Simulation summary

According to harmonic transition-state theory on rev-vdW-DF2, the surface reaction MoO2Cl2_ads → MoO2Cl_ads + Cl_ads on single-crystal Mo(321) (remark: this method missed its lab check on barriers; it probably has a faster way to split; no saddle, as the path falls straight to the products) has a log10(k1/s⁻¹), forward step, T = 200 °C of 11.0, a log10(k1/s⁻¹), forward step, T = 300 °C of 11.3, a log10(k1/s⁻¹), forward step, T = 400 °C of 11.6, a log10 kb (s⁻¹ per site, unit coverages) at 300 °C of 5.2 and a reactive sticking coefficient at 300 °C (log10) of 0.0.
At the harmonic transition-state theory on rev-vdW-DF2 level, the reaction Rh(MeCp)(chd)* + H* → Rh(chd)* + MeCpH* on Rh(111) (MeCpH: 1-methylcyclopentadiene, chd: 1,3-cyclohexadiene) (remark: this method missed its lab check on barriers; the saddle is only one stage's, and another may be higher; DFT didn't follow the whole path; the saddle is mainly another motion than the bond's breaking) shows a log10 of the forward rate coefficient in s⁻¹ per surface site at 200 °C, for unit coverages of the reactants of 2.0, a log10 of the forward rate coefficient in s⁻¹ per surface site at 300 °C, for unit coverages of the reactants of 3.8, a log10 of the forward rate coefficient in s⁻¹ per surface site at 400 °C, for unit coverages of the reactants of 5.1 and a log10 kb (s⁻¹ per site, unit coverages) at 300 °C of -8.1.
According to harmonic transition-state theory on RPBE//rev-vdW-DF2, the reaction Ir(MeCp)(chd)* → Ir(cyclo[C(CH2)CHCHCHCH])(chd)* + H* on Ir(111) precovered with 5.6 NH per nm² (1.61 nm² cell, chd: 1,3-cyclohexadiene) (remark: the layer has a lower arrangement that the search missed; the barrier may be too high, as the path starts above the reactants' lowest state; the search may have missed a lower arrangement of the layer; may be too fast, as any rise to the separated fragments isn't counted; the reactant is unbound in this method, so this means little) has a log10(k1/s⁻¹), forward step, T = 200 °C of -0.4, a log10(k1/s⁻¹), forward step, T = 300 °C of 1.9 and a log10(k1/s⁻¹), forward step, T = 400 °C of 3.5.
At the harmonic transition-state theory on optB88-vdW//rev-vdW-DF2 level, the reaction Ru(PhEt)(chd)* → Ru(cyclo[CH2CHCHCHCHCH])(PhEt)* + H* on Ru(0001) precovered with 10.1 H per nm² (1.59 nm² cell, PhEt: ethylbenzene, chd: 1,3-cyclohexadiene) (remark: the same calculation in rev-vdW-DF2 missed its lab check on clean surfaces' barriers; the search may have missed a lower arrangement of the layer; may be too fast, as any rise to the separated fragments isn't counted) shows a log10(k1/s⁻¹), forward step, T = 200 °C of 3.1, a log10(k1/s⁻¹), forward step, T = 300 °C of 4.8 and a log10(k1/s⁻¹), forward step, T = 400 °C of 6.0.